Calculated properties

Q: What does SCAN give for CsCl-type LaHg (remark: doubtful)?
A: The density of states within about 0.4 eV of the Fermi energy is 0.969 states/eV per atom.